Crystal, Symmetry, System, observed, Method, Result
Ca5Sb2As, Pnma, -, -, r2SCAN+rVV10, volume 29.0 Å³ per atom
TiAgAuIn, I-4m2, -, -, r2SCAN, field gradient Vzz (Au) -1.50 ×10²¹ V/m²; field gradient's asymmetry (Au) 0.00; quadrupole coupling size (Au) 19.9 MHz; highest NQR line (Au) 9.94 MHz
FeNi, C2/m, -, "FeNi (L1_0, P4/mmm): magnetic anisotropy constant 1.3 MJ/m³ (uniaxial Ku, partially ordered, order parameter 0.4)", r2SCAN + SOC, magnetic anisotropy constant 0.52 MJ/m³; magnetic anisotropy energy 0.036 meV per magnetic atom; magnetic anisotropy field 0.70 T; magnetic hardness parameter 0.43; bound on the energy product 645 kJ/m³
Rb4NaCu3F12, I4/mmm, -, -, r2SCAN shifted to the HSE06 gap, refractive index at 589 nm 1.15
SrHgBr4, I41/a, -, -, r2SCAN+rVV10, quadrupole coupling size (Hg) 93.3 MHz; highest NQR line (Hg) 46.7 MHz
BiTiSbO6, P-31c, at 300 K, -, r2SCAN, lattice thermal conductivity within one 100 nm grain (a) 2.0 W/(m K); lattice thermal conductivity within one 100 nm grain (b) 2.0 W/(m K); lattice thermal conductivity within one 100 nm grain (c) 1.8 W/(m K)
TiNiB3, Cmcm, -, -, r2SCAN + SOC, magnetic anisotropy constant 0.20 MJ/m³; magnetic anisotropy energy 0.053 meV per magnetic atom
film of hexagonal InN (10-10) on orthorhombic Si2N2O (100), -, -, -, r2SCAN+rVV10, work of separation 2.38 J/m²; interface dipole -0.79 eV